Simulation summary

(110)-oriented Rh2HfLa surface in P4/mmm, No. 123, 9.2 Å film by DFT-PBEsol → surface energy 1.22 J/m²
BaSrAl2 in Cmcm, (110) surface, 8.8 Å film by DFT (LDA) → electronic DOS in a window of about ±0.2 eV centered on the Fermi energy 1.065 states/eV per atom
Mn2SnF6 in P-31m, (11-20) surface, 5.5 Å film by DFT-HSE06 → calculated bandgap 4.63 eV
Mo2STeSe2 in Pm by rev-vdW-DF2 → electronic DOS in a window of about ±0.4 eV centered on the Fermi energy 0.354 states/eV per atom, mixing enthalpy with respect to Pm Mo2STe3 and Pm Mo2SSe3 -13.00 meV/atom
Cs4NiO4 in C2/m by DFT-HSE06 → lattice parameter along the a axis 10.44 Å, unit-cell parameter b 6.613 Å, c lattice constant 6.761 Å, mass density 5.003 g/cm³, average distance from each atom to its closest neighbor 2.306 Å, angle β between the conventional lattice vectors a and c 111.5 deg
In4TeSe2S, sheet by DFT-r2SCAN → formation energy -0.62 eV per atom
Zn5MgCa8 in Amm2, No. 38 by DFT-PBEsol → electronic DOS in a window of about ±0.4 eV centered on the Fermi energy 0.676 states/eV per atom, mixing enthalpy with respect to I4/mmm Ca4Mg3 and I4/mmm Ca4Zn3 -0.762 meV/atom
ScTeI in P3m1, No. 156, two-dimensional (2D) nanosheet, 2 layers by r2SCAN+D3(BJ) → cleavage energy E_cl 0.31 J/m²
Ru2GeSi in Fm-3m, No. 225, cobalt dopant on a ruthenium site (CoRu), 1 in 16 by DFT-HSE06 → electronic DOS in a window of about ±0.4 eV centered on the Fermi energy 0.161 states/eV per atom
GaNb4C2 in R-3m, No. 166, neutral gallium on the carbon site (GaC), 28-atom cell by DFT-r2SCAN → electronic DOS in a window of about ±0.4 eV centered on the Fermi energy 0.464 states/eV per atom
AgY2Mg in P4/mmm, No. 123 by DFT-PBEsol → cell volume per atom 24.5 Å3/atom
Zr2Hf3S8Te2 in Cm, No. 8, two-dimensional (2D) nanosheet, 2 layers by HSE06+D3 → calculated E_g^dir 0.756 eV
Zr2In9 in P-3, neutral In vacancy (11-fold site), 33-atom cell by DFT-r2SCAN → average displacement of first-nearest-neighbor atoms away from the defect site -0.095 Å, maximum host-atom displacement 0.248 Å
Sc5Pt4Ga in P4/mmm by SG4 (remark: doubtful: it includes the strain energy of another functional's geometry) → formation energy -1.07 eV per atom
(110)-oriented Zn4PdPt surface in C2/m, No. 12, 13.4 Å film by DFT-r2SCAN → work function 4.30 eV
AuInTe2 in Pccm, sheet, 4 layers by PBEsol+D4 → EA 4.71 eV
In2TeSe in R-3m, No. 166, sulfur dopant on a selenium site (SSe), 1 in 7 by PET-OMat-S (machine-learned potential) → ΔE_sub 0.15 eV
SnMg2SiP4 in I-4, No. 82 by DFT-HSE06 → cell volume per atom 22.8 Å3/atom
epsilon-Al8Fe5, thallium dopant on an aluminum site (TlAl) (12-fold site), 1 in 16 by DFT-r2SCAN → lattice parameter along the a axis 8.863 Å, average bond length at the dopant site (12 nearest neighbors) 2.744 Å, relative change in volume per atom 2.985 %
(010)-oriented LaO2 surface in P-1, No. 2, 12.7 Å film by DFT-HSE06 → calculated bandgap 0.00 eV
(001)-oriented B19 RhMo surface, 19.1 Å film by DFT-HSE06 (remark: doubtful: it includes the strain energy of another functional's geometry) → surface energy 2.37 J/m²
CsRbTe3 in Cmc21, (110) surface, 13.7 Å film by AM05 (remark: doubtful: it includes the strain energy of another functional's geometry) → surface energy 0.14 J/m²
W3VS5Se3 in P3m1, neutral H interstitial, 36-atom cell by rVV10 → electronic DOS in a window of about ±0.4 eV centered on the Fermi energy 0.172 states/eV per atom, spin polarization around the Fermi energy -2.79 %, net μ_spin per cell 1.143 Bohr magnetons, largest atomic spin magnetic moment 0.291 Bohr magnetons
IrMnHf2 in P4/mmm, No. 123 by DFT-PBEsol → lowest q = 0 optical phonon frequency ν_opt (minus sign if imaginary) 91.19 cm⁻¹
(0001)-oriented CmCl3 surface in P63/m, No. 176, 4.1 Å film by r2SCAN+SOC → EA 3.99 eV
Sn2Mo in I4/mcm, No. 140, neutral molybdenum on the tin site (MoSn), 24-atom cell by PBEsol+DMFT → largest persistent d-electron local moment in the paramagnet 0.300 Bohr magnetons, largest instantaneous d-shell magnetic moment 1.895 Bohr magnetons
ZnHf4GeC2 in P-6m2, No. 187, tantalum dopant on a hafnium site (TaHf) (site 2 of 2), 1 in 16 by DFT-r2SCAN → ΔE_sub 0.27 eV
RuIr8 in I4/mmm, (110) surface, 5.7 Å film by DFT-PBEsol → work function 5.45 eV
IrW3 in Pm-3n, No. 223 by DFT-PBEsol → formation energy -0.03 eV per atom
PtNi2CuAl4 in P4mm, (110) surface, 10.3 Å film by DFT-HSE06 (remark: doubtful: it includes the strain energy of another functional's geometry) → surface energy 1.36 J/m²
(100)-oriented MnBaP surface in P4/nmm, No. 129, 7.5 Å film by DFT-PBEsol → average distance from each atom to its closest neighbor 2.527 Å, geometric slab thickness excluding atomic radii 5.789 Å, closest atom–atom distance 2.211 Å
(11-20)-oriented vanadium surface in Im-3m, No. 229, 10.7 Å film by rev-vdW-DF2 → work function 4.94 eV; vs observed: V (Im-3m): work function 4.12 eV (thermionic)